DFT results

Calculations on L12 CoPt₃ (uniaxial [001] strain of +1%) with MEAM (force field) yield an energy relative to the unstrained structure of 0.648 meV/atom and a tension-positive uniaxial stress of 1.468 GPa.
With MACE-MPA-0 (machine-learned potential), we obtain for Sr₂ZrBiO₆ (space group #14) (uniaxial [010] strain of +0.75%) an energy relative to the unstrained structure of 0.395 meV/atom and a tension-positive uniaxial stress of 1.119 GPa.
With SevenNet-0 (machine-learned potential), we obtain for NbCu₇ (space group #225) (+1.6% isotropic strain within the (001) plane) an energy relative to the unstrained structure of 1.194 meV/atom and an average in-plane stress (σxx + σyy)/2 (tensile > 0) of 0.825 GPa.
With PBEsol, we obtain for MgCd₂Te₃ (space group #5) ([100], [010] shear strain component = +4.5%) an energy relative to the unstrained structure of 2.807 meV/atom and a shearing stress (τ) of 0.665 GPa.
Calculations on Nb₂MoO₈ (space group #35) ((001) biaxial strain, ε∥ = +3%, ε⊥ = 0) with PBEsol (remark: doubtful: two programs disagree under PBEsol) yield an energy relative to the unstrained structure of 36.55 meV/atom.
With LDA, we obtain for MnHg₃Se₄ (space group #215) (+1% isotropic strain within the (111) plane) an energy relative to the unstrained structure of 1.301 meV/atom and an average in-plane stress (σxx + σyy)/2 (tensile > 0) of 0.845 GPa.
Calculations on Pb₇SnSe₈ (space group #225) (+0.5% isotropic strain within the (001) plane) with PET-MAD-S 1.6 (machine-learned potential) yield an energy relative to the unstrained structure of 0.593 meV/atom and an average in-plane stress (σxx + σyy)/2 (tensile > 0) of 0.617 GPa.
Calculations on GeS₂ (space group #137) (uniaxial [001] strain of +2%) with r2SCAN+D3(BJ) yield an energy relative to the unstrained structure of 0.659 meV/atom and a tension-positive uniaxial stress of 0.459 GPa.
With PET-OMat-S+D3(BJ) (machine-learned potential), we obtain for AgZnNbO4 (space group I-4) (+1.5% biaxial strain in the (001) plane, other dimensions held) an energy relative to the unstrained structure of 2.252 meV/atom and an average in-plane stress (σxx + σyy)/2 (tensile > 0) of 1.405 GPa.
With PET-MAD-S 1.6 (machine-learned potential), we obtain for Mo16AgAu (space group C2/m) (+1.6% uniaxial strain along [100], other dimensions held) an energy relative to the unstrained structure of 3.427 meV/atom and a tension-positive uniaxial stress of 4.289 GPa.
Calculations on Rh6Pt (space group C2/m) (+1.6% uniaxial strain along [010], other dimensions held) with PET-OMat-S (machine-learned potential) yield an energy relative to the unstrained structure of 4.261 meV/atom and a tension-positive uniaxial stress of 5.876 GPa.
Calculations on ZrMnGe (space group #139) (uniaxial [001] strain of +2.25%) with SevenNet-l3i5 (machine-learned potential) yield an energy relative to the unstrained structure of 2.838 meV/atom and a tension-positive uniaxial stress of 2.416 GPa.
With GFN1-xTB (tight binding), we obtain for ZrSe₃ (space group #11) ([010], [100] shear strain component = +1.5%) (remark: doubtful: it relaxed to a cell whose proportions differ from the given one's by over 8%) an energy relative to the unstrained structure of 0.414 meV/atom and a shearing stress (τ) of 0.374 GPa.
Calculations on In3AuAl3Ge2 (space group P-62m) (+2.4% biaxial strain in the (10-10) plane) with r2SCAN (remark: doubtful) yield an energy relative to the unstrained structure of 8.058 meV/atom.
With PET-OMat-S (machine-learned potential), we obtain for Ta2W3N5 (space group Amm2) (+2% biaxial strain in the (001) plane) an energy relative to the unstrained structure of 18.13 meV/atom and an average in-plane stress (σxx + σyy)/2 (tensile > 0) of 13.08 GPa.
Calculations on Ba₄SiGe₃ (space group #8) (+1.6% [010] uniaxial strain, lateral dimensions fixed) with MACE-MPA-0 (machine-learned potential) yield an energy relative to the unstrained structure of 1.273 meV/atom and a tension-positive uniaxial stress of 0.749 GPa.
With r2SCAN, we obtain for Cu₃CS₄ (space group #121) (uniaxial [001] strain of -0.5%) an energy relative to the unstrained structure of 0.075 meV/atom and a tension-positive uniaxial stress of -0.380 GPa.
Calculations on C₆H₄ClNO (space group #4) ((100) biaxial strain, ε∥ = +2%, ε⊥ = 0) with rVV10 yield an energy relative to the unstrained structure of 0.783 meV/atom and an average in-plane stress (σxx + σyy)/2 (tensile > 0) of 0.474 GPa.
Calculations on Cr₂TaMoC₄ (space group #25) (uniaxial [010] strain of -1.5%) with MACE-MPA-0 (machine-learned potential) yield an energy relative to the unstrained structure of 3.345 meV/atom and a tension-positive uniaxial stress of -7.360 GPa.
With r2SCAN+SOC, we obtain for NbWMn₄ (space group #164) (+2% isotropic strain within the (0001) plane) an energy relative to the unstrained structure of 14.08 meV/atom and an average in-plane stress (σxx + σyy)/2 (tensile > 0) of 9.018 GPa.
With HSE06, we obtain for Hf₃ZrPd₄Ge₄ (space group #6) (+0.5% isotropic strain within the (001) plane) an energy relative to the unstrained structure of 0.784 meV/atom and an average in-plane stress (σxx + σyy)/2 (tensile > 0) of 1.468 GPa.
Calculations on Sc₂HfZr₂Co₂ (space group #1) (uniaxial [100] strain of -1%) with PET-OMat-S (machine-learned potential) yield an energy relative to the unstrained structure of 0.551 meV/atom and a tension-positive uniaxial stress of -0.857 GPa.
Calculations on InGaPSb (space group #17) ((001) biaxial strain, ε∥ = +3%, ε⊥ = 0) with PBEsol yield an energy relative to the unstrained structure of 17.82 meV/atom and an average in-plane stress (σxx + σyy)/2 (tensile > 0) of 3.394 GPa.
Calculations on K4CdCl6 (space group R-3c) (-3% biaxial strain in the (0001) plane) with MACE-MPA-0 (machine-learned potential) yield an energy relative to the unstrained structure of 5.887 meV/atom and an average in-plane stress (σxx + σyy)/2 (tensile > 0) of -1.077 GPa.
Calculations on BaNb2O6 (space group Pmma) (+1.6% biaxial strain in the (010) plane) with r2SCAN yield an energy relative to the unstrained structure of 6.407 meV/atom and an average in-plane stress (σxx + σyy)/2 (tensile > 0) of 4.820 GPa.
Calculations on Cs2U2O7 (space group C2/m) (+2.25% biaxial strain in the (001) plane) with LDA yield an energy relative to the unstrained structure of 11.80 meV/atom and an average in-plane stress (σxx + σyy)/2 (tensile > 0) of 4.351 GPa.
Calculations on HgTcF₆ (space group #12) ([001], [010] shear strain component = +3.38%) with rev-vdW-DF2 yield an energy relative to the unstrained structure of -0.578 meV/atom and a shearing stress (τ) of -0.053 GPa.
Calculations on TiCo₂NiSi₅ (space group #156) (+1.6% [112̄0] uniaxial strain, lateral dimensions fixed) with MACE-MPA-0 (machine-learned potential) yield an energy relative to the unstrained structure of 2.725 meV/atom and a tension-positive uniaxial stress of 3.925 GPa.
Calculations on monoclinic AgSbS₂ (space group #15) ((100) biaxial strain, ε∥ = +2.4%, ε⊥ = 0) with PET-OMat-S (machine-learned potential) yield an energy relative to the unstrained structure of 3.562 meV/atom and an average in-plane stress (σxx + σyy)/2 (tensile > 0) of 0.852 GPa.
With PBEsol, we obtain for KSeO₄ (space group #2) (uniaxial [100] strain of +0.75%) an energy relative to the unstrained structure of -0.023 meV/atom and a tension-positive uniaxial stress of 0.112 GPa.
With EAM (force field), we obtain for TiTaNiCu₂ (space group #129) (-1.2% isotropic strain within the (110) plane) (remark: doubtful: it relaxed to a cell whose proportions differ from the given one's by over 8%) an energy relative to the unstrained structure of 3.149 meV/atom and an average in-plane stress (σxx + σyy)/2 (tensile > 0) of -3.068 GPa.
Calculations on MgSn₂As₂ (space group #36) (uniaxial [100] strain of -1%) with PBEsol (remark: doubtful) yield an energy relative to the unstrained structure of 0.501 meV/atom.